TiCoNi2Al4 (space group P4/mmm), Hf(Ti), 1 out of 4; HSE06 hybrid DFT; ΔE_sub: 0.46 eV
AlB3N4 (space group R3m), (11-20) face, 5.4 Å slab; HSE06 hybrid DFT; average nearest-neighbor distance: 1.470 Å; height difference between the highest and lowest nuclei in the film: 4.875 Å; shortest interatomic distance: 1.396 Å
Ti4CrCN4 (space group R-3m), neutral Ti-on-Cr antisite, 40-atom cell, from the pure elements; SevenNet-0 (machine-learned potential); ΔEf: -2.94 eV
CoAgCu (space group C2/m), (100) surface, 11.9 Å film; HSEsol; computed bandgap: 0.00 eV